First-principles data

Co2Ni7 in P-31m
functional: DFT (PBEsol)
volume: 10.4 Å³ per atom

IrNi5Cu4 in P4/mmm
functional: DFT (PBEsol)
volume: 11.2 Å³ per atom

In2Al4N3As3 in P3m1
functional: PET-OMat-S (machine-learned potential)
volume: 18.2 Å³ per atom

KInBr3 in R-3
functional: DFT (r2SCAN)
volume: 36.3 Å³ per atom

SrZn4Sb4 in I4/m
functional: hybrid DFT (HSE06)
volume: 23.9 Å³ per atom

TiNb4C4 in I4/m, ε_[110] = +1%, uniaxial
functional: DFT (PBEsol)
volume: 12.1 Å³ per atom

Ba2Cu2STeF2 in P4mm
functional: DFT (r2SCAN)
volume: 21.0 Å³ per atom

Kr in Fm-3m
functional: HSE06+D3
volume: 54.6 Å³ per atom

CrCu3 in Pmmn
functional: PET-OMat-S (machine-learned potential)
volume: 12.6 Å³ per atom

HfTiZr2O2 in P1, 6 GPa
functional: DFT (r2SCAN)
volume: 14.5 Å³ per atom

Hf2Nb3Te4 in Cm
functional: DFT (r2SCAN)
volume: 23.1 Å³ per atom

VRu2Zn in Fm-3m
functional: DFT (PBEsol)
volume: 13.1 Å³ per atom

HfTi2Ni4Sb4 in Ama2
functional: PET-OMat-S (machine-learned potential)
volume: 19.1 Å³ per atom

Ru3Ir2Cu2 in R-3m
functional: MACE-MPA-0 (machine-learned potential)
volume: 13.7 Å³ per atom

MgIn2GeN4 in I-42m
functional: DFT (r2SCAN)
volume: 13.6 Å³ per atom

NpOs2Si2 in I4/mmm
functional: DFT (r2SCAN)
volume: 16.9 Å³ per atom